First-principles data

Task: estimate the DFT-PBEsol result for vanadium at the Mo position in tetragonal Mo2TlNdO8 (P4/nnc, tetragonal) (substituted fraction x = 1/4).
Answer: lattice parameter a 6.180 Å, length of lattice vector c 9.354 Å, average nearest-neighbor distance at the 4-coordinate dopant site 1.720 Å and per-atom volume change ΔV/V_0 -3.740 %

Task: estimate the r2SCAN+rVV10 result for Ga substituting for Si (next to 3 Co, 3 Mo, 1 Ru and 3 Si) in Mo3RuCo2Si3 (P3m1) (1 in 12).
Answer: substitutional energy 0.55 eV

Q: What does DFT-HSE06 give for Re at the Sn position in orthorhombic SnCa2O4 (Pbam, orthorhombic) (substituted fraction x = 1/4)?
A: The calculated ε(lowest unoccupied) − ε(highest occupied) is 1.962 eV, the net spin magnetic moment per cell is 3 μ_B and the largest atomic spin magnetic moment is 1.798 μ_B.

Task: estimate the HISS+SOC result for an ultrathin sheet of trigonal PbLa2I2 (P-3m1, trigonal) (number of layers: 2).
Answer: calculated lowest direct band-gap energy E_dir 0.713 eV

Q: What does rev-vdW-DF2 give for Cs2CaI4 (I4/mmm) (remark: doubtful: it includes the strain energy of another functional's geometry)?
A: The ΔE_f is -1.89 eV atom⁻¹.

Task: estimate the DFT-PBEsol result for tetragonal Ru4VSc3 (P4/mmm, tetragonal).
Answer: DOS near E_F (about ±0.2 eV) 0.510 states/eV per atom, isotropic shear modulus μ (Hill approximation) 79.00 GPa, VRH Young's modulus 206.7 GPa, second-order elastic constant C11 338.5 GPa, second-order elastic constant C12 104.2 GPa and second-order elastic constant C13 108.2 GPa

Task: estimate the PBEsol+DMFT result for Pd at the Sn position in 2H-SnS2 (substituted fraction x = 1/9).
Answer: largest paramagnetic-state d-shell local moment at long times 0.000 μ_B and highest instantaneous on-site magnetic moment of the d electrons 0.938 μ_B

Q: What does MACE-MPA-0 (machine-learned potential) give for a neutral vacancy on the Zn sublattice (site 2 of 3) in tetragonal Zn5AgPt4 (P4/mmm, tetragonal) (40-site supercell, all Δμ = 0 relative to the elemental phases)?
A: The formation energy is 1.05 eV.

Q: What does SevenNet-0 (machine-learned potential) give for the (10-10) surface of trigonal Ru3Nb2Ti (P-3m1, trigonal) (3.8 Å thick layer)?
A: The E_surf is 1.92 J/m².

Task: estimate the DFT-PBEsol result for the (0001) surface of rhombohedral Co (R-3m, rhombohedral) (14.7 Å thick layer).
Answer: work function 4.75 eV
Measurements on Co (P63/mmc) find a work function of 5.2 eV (single crystal, (0001) face, angle-resolved photoemission).

Q: What does N12 give for the (001) surface of LiBeN (P21/c) (7.1 Å film)?
A: The E_surf is 2.51 J/m².

Task: estimate the DFT-PBEsol result for a neutral vacancy on the Ag sublattice (site 1 of 3) in monoclinic Ag5F6 (C2/m, monoclinic) (33-site supercell, μ_Ag at the Ag-rich limit).
Answer: formation energy 0.42 eV